DFT results

Calculations on wurtzite AlN alloyed with In and Y at 8.33% and 8.33% of the cation sites, respectively (relaxed lattice parameters and positions (zero stress), one Al40In4Y4N48 SQS, no configurational averaging) with DFT-LDA (remark: the same calculation in HSE06 missed its lab check) yield a calculated energy band gap (counting any defect levels) of 3.09 eV.
With ωB97M-V//PBE0-D3(BJ), we obtain for the gas-phase reaction BH2(NiPr2) → BH3 + iPrN=CMe2 (remark: not checked against measurements; the saddle lies below the separated products) a Δ‡H at 298 K (one step) of 186.4 kJ/mol, a G_TS − G_reactants at 298 K and 1 bar, single step of 185 kJ/mol, a G_TS − G_reactants at 500 K and 1 bar, single step of 183 kJ/mol and a G_TS − G_reactants at 700 K and 1 bar, single step of 181 kJ/mol.
Calculations on He/1H-WS2 (one He atom, free-standing monolayer, one top-side V_S) (in its physisorption well on the upper side) with r2SCAN+rVV10 yield a height above the sheet's mid-plane of 3.97 Å, an in-plane offset d_∥ relative to the defect center of 0.08 angstrom, a partial charge on He (Bader) of -0.01 e, a distance d(He–W) from the guest He to the sheet's closest W of 4.29 angstrom, a distance d(He–S) from the guest He to the sheet's closest S of 3.81 angstrom and a maximum atomic displacement Δr_max within the membrane of 0.00 angstrom.
With r2SCAN-D4//ωB97X-D3(BJ), we obtain for gaseous Ni(vtms)(CO)2 (name: dicarbonyl(vinyltrimethylsilane)nickel) (remark: not checked against measurements) a VEA of 0.43 eV, an EA_ad of 0.77 eV and an E(neutral) − E(anion) at the anion's equilibrium geometry of 1.02 eV.
With r2SCAN meta-GGA, we obtain for the I2 stacking fault on (0001) in a random wurtzite Al0.917B0.083N alloy (no solute redistribution) an expansion normal to the fault plane of 0.066 angstrom.
With RPBE, we obtain for a cluster of 5 Rh atoms on Ru(0001) precovered with 0.25 ML of O at hcp sites in a (2×2) pattern (lowest-energy isomer identified, without surface reaction) (remark: the same calculation in r2SCAN+rVV10 missed its lab check; rests on an intact structure that is metastable against reacting with the surface; a cluster reacted with the surface in this method) an average adatom–adatom binding energy per atom of the cluster, isolated-adatom reference (positive = attractive) of 0.52 eV, an energy per atom above the bulk-metal reference of 0.98 eV, a per-atom atomization energy of the supported cluster, to free atoms and the bare surface of 4.00 eV and a binding energy relative to separate adsorbed clusters of 3 and 2 atoms (positive if bound) of 0.76 eV.
Calculations on an O atom (neighbours In at 2.07 Å (which has 5 O), In at 2.11 Å (5 O), In at 2.14 Å (6 O)) in In2O3 with an amorphous structure (pristine structure from quench run 3, 1 eV line broadening, absolute energy scale set by the measured peak of ZnO) with LAK with a full core hole on r2SCAN geometries (remark: such values missed their lab check; a learned potential made the glass) yield an O K-edge onset energy (σ = 0.25 Mb) of 531.29 eV, a center of gravity of the O K-edge absorption from 528 to 548 eV of 538.38 eV, an O K-edge XAS peak position (1st of 3 peaks) of 533.2 eV, an O K-edge absorption peak energy (2nd of 3 peaks) of 535.6 eV and a photon energy at the 3rd of 3 O K-edge absorption maxima of 540.1 eV.
Calculations on substitutional zinc on the aluminum site (ZnAl) in sapphire (Al2O3) (charge 0, spin 1/2, about C1 symmetry, nucleus: Al with 6 O at 1.85 to 1.96 Å, 1.89 Å from the atom with the most spin) with r2SCAN on HSE06 geometries yield an integrated spin magnetization in the atom's Voronoi volume of -0.003 electrons.
Calculations on the gas-phase dissociative ionization e⁻ + SnMe3Cl → SnMe3⁺ + Cl + 2 e⁻ with ωB97M-V//ωB97X-D3(BJ) (remark: not checked against measurements) yield a thermochemical threshold E_th(0 K) of 10.59 eV.
Calculations on wurtzite GaN alloyed with Ca and Ti at 25% and 25% of the cation sites, respectively (relaxed lattice parameters and positions (zero stress), one Ga24Ca12Ti12N48 SQS, no configurational averaging) with DFT-LDA (remark: the same calculation in HSE06 missed its lab check) yield a calculated energy band gap (counting any defect levels) of 1.52 eV.
Calculations on a pair of neutral N and Sb atoms in vacuum (lowest electronic state found, relative to the separated-atom limit) with scalar-relativistic r2SCAN (remark: not checked against measurements) yield an energy relative to the separated atoms at R = 0.45 Å of 1015.1 eV, an energy relative to the separated atoms at R = 0.5 Å of 753.4 eV, an energy relative to the separated atoms at R = 0.6 Å of 425.4 eV, an energy relative to the separated atoms at R = 0.7 Å of 250.9 eV, an energy relative to the separated atoms at R = 0.8 Å of 154.6 eV and an energy relative to the separated atoms at R = 0.9 Å of 98.61 eV.
With r2SCAN+rVV10, we obtain for ClF3 adsorbed on α-cristobalite SiO2(101) with 4.9 Si-CH3 per nm² (not dissociated, surface concentration 0.61E14 cm-2) (remark: at best metastable, as a reacted form is lower in r2SCAN+rVV10) a distortion energy of the surface on adsorption of 0.07 eV, an adsorbate distortion energy of 0.02 eV, an E_int between the deformed adsorbate and surface of -0.56 eV, an E_ads,nl (nonlocal dispersion part of the adsorption energy) of -0.24 eV, a ΔZPE of adsorption of 0.02 eV and a top harmonic vibrational wavenumber of the adsorbate of 699 1/cm.